When the (Li_Zn + Liᵢ) complex in wurtzite ZnO (charge 0, Cs symmetry, local vibrational mode: the 6th highest of 8, in a phonon gap) is calculated with DFT (r2SCAN) (remark: its lab check passed, but had no case like this; the structure may be metastable in r2SCAN), the isotope shift of the harmonic wavenumber (⁶Li in place of ⁷Li at both of the defect's Li) is 2.8 cm-1 and the isotope shift of the harmonic wavenumber (¹⁸O in place of ¹⁶O at an O 1.82 Å from the defect's Li) is -5.7 cm-1.
We ran DFT (r2SCAN) on the (V_Zr + Hᵢ) complex in zircon-type ZrSiO₄ (charge -1, C1 symmetry, local vibrational mode: the 3rd highest of 3, in a phonon gap) (remark: its lab check passed, but had no case like this; may lie within the host's longitudinal optical band) and found that its isotope shift of the harmonic wavenumber (¹⁸O in place of ¹⁶O at the defect's O) is -7.6 cm-1.
When the (Re_W + Hᵢ) complex in 2H-WSe₂ (2H polytype, at the measured lattice, charge +1, C2v symmetry, local vibrational mode: the 2nd highest of 3) is calculated with DFT (r2SCAN), the isotope shift of the harmonic wavenumber (D in place of the defect's H) is -329.8 cm-1 and the harmonic H/D wavenumber ratio (D in place of the defect's H) is 1.409.
When the (Ti_Hf + Hᵢ) complex in monoclinic HfO₂ (charge 0, C1 symmetry, local vibrational mode: the 3rd highest of 3, a bend or wag of H across its bond to O) is calculated with DFT (r2SCAN) (remark: may lie within the host's longitudinal optical band), the isotope shift of the harmonic wavenumber (¹⁸O in place of ¹⁶O at an O 0.98 Å from the defect's H) is -2.3 cm-1.
When the (C_P + P_In) complex in zinc-blende InP (F4̄3m) (charge +1, C3v symmetry, local vibrational mode: the 2nd highest of 8 found about its light atoms, 2-fold degenerate) is calculated with DFT (r2SCAN) (remark: further local modes may be missing), the isotope shift of the harmonic wavenumber (¹³C in place of ¹²C at the defect's C) is -14.4 cm-1.
When the (C_O + F_O) complex in bixbyite In₂O₃ (Ia3̄) (charge -1, C1 symmetry, local vibrational mode: the 3rd highest of 3, in a phonon gap) is calculated with DFT (r2SCAN) (remark: its lab check passed, but had no case like this), the isotope shift of the harmonic wavenumber (¹⁸O in place of ¹⁶O at a nearby O) is -0.8 cm-1.
We ran DFT (r2SCAN) on B on C's site next to Cl on C's site in 4H-SiC (P63mc) (4H polytype, charge -2, C1 symmetry, local vibrational mode: the only one, mainly a stretch of Si-B) (remark: may lie within the host's longitudinal optical band) and found that its isotope shift of the harmonic wavenumber (¹⁰B in place of ¹¹B at the defect's B) is 32.3 cm-1 and its isotope shift of the harmonic wavenumber (³⁰Si in place of ²⁸Si at a Si 1.86 Å from the defect's B) is -3.9 cm-1.
We ran DFT (r2SCAN) on B_Ga in hexagonal GaN (charge +1, C3v symmetry, local vibrational mode: the 6th highest of 6, 2-fold degenerate, in a phonon gap) (remark: its lab check passed, but had no case like this) and found that its isotope shift of the harmonic wavenumber (¹⁰B in place of ¹¹B at the defect's B) is 3.6 cm-1.